Calculated properties

| compound | case | method | remark | electron capture barrier Eb (classical, CCD, initial charge state q = 0) [eV] | Marcus electron-capture barrier, q = 0 [eV] |
|---|---|---|---|---|---|
| α-Al2O3 | Zn-H pair (Zn_{Al}–H_{i}), net spin moment: 0 μB for charge 0, 1 μB for charge -1, metastable defect configuration for charge 0 | HSE06 hybrid DFT | one charge is never the lowest (negative U); one vibration describes it poorly; from an extrapolated curve; such barriers missed their lab check, and real ones can be far lower | 0.52 | 0.29 |